Simulation summary

crystal	space group	case	theory	remark	volume [Å³ per atom]
SnV2S5Te	P3m1	-	rev-vdW-DF2	-	19.9
C$_{18}$H$_{12}$Cl$_{4}$	P-1	-	rVV10	doubtful: the cell isn't fully relaxed	11.6
BaCaP$_{2}$Te$_{3}$Se$_{3}$	P1	-	HSE06+D3	-	30.8
C$_{4}$H$_{9}$NO$_{4}$Se	Pc	at a pressure of 1.5 GPa	r2SCAN+D3(BJ)-ATM	-	9.0
PbNa$_{2}$SiSe$_{4}$	I-42m	-	r2SCAN	-	27.1
CsVAs2Se7	C2	-	MACE-MPA-0 (machine-learned potential)	-	32.5
MoTaCr$_{2}$C$_{4}$	Pmm2	Pmm2 ordering, 67% unlike pairs	r2SCAN	-	9.7
Al$_{2}$Ga$_{4}$InSb$_{7}$	R3m	-	r2SCAN	-	29.9